Simulation summary

TaW3Se6Te2 [No. 25] by LDA -> density of states within about 0.4 eV of the Fermi energy 0.294 states/eV per atom
Ru2CoPtAl4 [No. 65], neutral aluminum-on-ruthenium antisite (Al_{Ru}), supercell of 32 atoms by HSE06 -> density of states within about 0.4 eV of the Fermi energy 0.218 states/eV per atom, degree of spin polarisation around EF 6.48 %, net magnetic moment of the simulation cell (spin only) 4.181 μ_B, maximum local spin moment 1.530 μ_B
Pt2Pd [No. 139] by HISS -> density of states within about 0.4 eV of the Fermi energy 1.021 states/eV per atom
SrCu3O4 [No. 223], copper-site indium (In_{Cu}), 1/12 substitution by r²SCAN+SOC -> density of states within about 0.4 eV of the Fermi energy 0.371 states/eV per atom
MgHfAl2 [P4/mmm], Ag substituting for Mg, 1 in 8 by r²SCAN -> density of states within about 0.4 eV of the Fermi energy 0.292 states/eV per atom
HfTiSe3Te [No. 156], tellurium-site antimony (Sb_{Te}), 1/4 substitution by rev-vdW-DF2 -> density of states within about 0.4 eV of the Fermi energy 0.423 states/eV per atom
Zr2PdNi3Al2 [No. 156], aluminum-site tin (Sn_{Al}) (next to 3 Ni and 3 Pd), 1/8 substitution by PBEsol -> density of states within about 0.4 eV of the Fermi energy 0.612 states/eV per atom
YPd3Al2 [No. 194], palladium-site zinc (Zn_{Pd}) (4-fold site), 1/24 substitution by LDA -> density of states within about 0.4 eV of the Fermi energy 0.439 states/eV per atom
chromium diboride (CrB2) [No. 194] by HSE06 -> density of states within about 0.4 eV of the Fermi energy 0.223 states/eV per atom
Sc4NiCu3 [No. 123], neutral nickel vacancy defect (v_{Ni}), supercell of 32 atoms by PBEsol -> density of states within about 0.4 eV of the Fermi energy 0.801 states/eV per atom
CaGa4 [No. 139], calcium-site strontium (Sr_{Ca}), 1/9 substitution by r²SCAN+SOC -> density of states within about 0.4 eV of the Fermi energy 0.222 states/eV per atom
ZrTiGe [No. 46] by AM05 -> density of states within about 0.4 eV of the Fermi energy 0.697 states/eV per atom
Ta8Ir [No. 139] by HSEsol -> density of states within about 0.4 eV of the Fermi energy 0.752 states/eV per atom
Fe3Co4 [No. 160], neutral cobalt vacancy defect (v_{Co}) (next to 4 Co and 4 Fe), supercell of 28 atoms by r²SCAN -> density of states within about 0.4 eV of the Fermi energy 0.645 states/eV per atom, degree of spin polarisation around EF -59.89 %, net magnetic moment of the simulation cell (spin only) 60.97 μ_B, maximum local spin moment 2.957 μ_B
MgAu4Zn2Al [No. 166], aluminum-site silicon (Si_{Al}), 1/4 substitution by r²SCAN+rVV10 -> density of states within about 0.4 eV of the Fermi energy 0.247 states/eV per atom
PtAuAl2 [P21/c] by r²SCAN+SOC -> density of states within about 0.4 eV of the Fermi energy 0.212 states/eV per atom
Sr2Zn6Sn3 [P31m], neutral Sn vacancy, 33-atom cell by HISS+SOC -> density of states within about 0.4 eV of the Fermi energy 0.235 states/eV per atom
Ni5Si3 [No. 193] by r²SCAN -> density of states within about 0.4 eV of the Fermi energy 0.353 states/eV per atom
SrPd4Si2 [No. 136], neutral palladium self-interstitial (Pd_{i}), supercell of 28 atoms by PBEsol -> density of states within about 0.4 eV of the Fermi energy 0.395 states/eV per atom
Si3CGe2 [No. 156], neutral germanium vacancy defect (v_{Ge}) (site 1 of 2), supercell of 24 atoms by rSCAN -> density of states within about 0.4 eV of the Fermi energy 0.221 states/eV per atom
Y6BiP2Te3 [No. 2], yttrium-site zirconium (Zr_{Y}) (next to 1 Bi, 2 P and 3 Te), 1/18 substitution by LDA -> density of states within about 0.4 eV of the Fermi energy 0.331 states/eV per atom
In4BSb5 [No. 8] by LDA -> density of states within about 0.4 eV of the Fermi energy 0.079 states/eV per atom
NbW2Mo [No. 216], tungsten-site rhenium (Re_{W}) (next to 4 Mo and 4 W), 1/16 substitution by TM -> density of states within about 0.4 eV of the Fermi energy 0.460 states/eV per atom
TaMoN [P4/nmm], Pb substituting for Ta, 1 in 8 by r²SCAN+SOC -> density of states within about 0.4 eV of the Fermi energy 0.306 states/eV per atom
LaAu10Ag2 [No. 2] by HSE06 -> density of states within about 0.4 eV of the Fermi energy 0.254 states/eV per atom
TaW3SSe7 [No. 6] by r²SCAN -> density of states within about 0.4 eV of the Fermi energy 0.253 states/eV per atom
Pd2SnTe3Se3 [No. 8], neutral palladium vacancy defect (v_{Pd}) (site 1 of 2), supercell of 27 atoms by LDA -> density of states within about 0.4 eV of the Fermi energy 0.483 states/eV per atom
Pd2Cu3Ga8 [No. 65] by HSE06 -> density of states within about 0.4 eV of the Fermi energy 0.251 states/eV per atom
V15Mn [Cmmm], Fe substituting for V (site 1 of 7), 1 in 30 by PBEsol -> density of states within about 0.4 eV of the Fermi energy 1.368 states/eV per atom
MgCuSb [No. 36] by HSE06 -> density of states within about 0.4 eV of the Fermi energy 0.084 states/eV per atom
La8SnSb3Te4 [No. 166], neutral lanthanum vacancy defect (v_{La}) (next to 3 Sb and 3 Te), supercell of 32 atoms by r²SCAN -> density of states within about 0.4 eV of the Fermi energy 0.288 states/eV per atom
Ba2Cu4GeSb3 [No. 115], neutral copper vacancy defect (v_{Cu}) (site 3 of 3), supercell of 30 atoms by r²SCAN -> density of states within about 0.4 eV of the Fermi energy 0.370 states/eV per atom